Calculated properties

Zr3TaN2 (Cmcm) | r2SCAN | wavelength (dip in reflectance) 620 nm | reflectance (dip in reflectance) 43 %